First-principles data

Task: estimate the HSE06 result for Eu3O(OH)4 (P-3m1, no. 164).
Answer: calculated band gap 1.16 eV